First-principles data

Formula; Space group; System; Method; Remark; Theoretical energy gap [eV]
rhombohedral Hg2Zn3S5; R3m; -3% uniaxial strain along [1-100]; mBEEF; -; 1.1
rhombohedral CdAl4P4Te; R3m; -; AM05; doubtful: the gap is so narrow that the bands may be crossed or inverted; 0.1
tetragonal MnMo7; P4/mmm; +1.6% biaxial strain in the (100) plane, other dimensions held; DFT-LDA; -; 0.0
trigonal Al2Ga2Sb3As; P3m1; -; CAM-B3LYP; -; 3.1
triclinic Mo2OsTe4; P-1; -; HSE; -; 0.8
PbCuSeF; P4/nmm; -; r2SCAN+D3(BJ); -; 1.2
Be3Hg3SeTe5; P3m1; +1% uniaxial strain along [0001]; MN12-SX; -; 0.3
Ca2Ti2As2OCl2; I4/mmm; +1.5% biaxial strain in the (001) plane; HSE; -; 0.0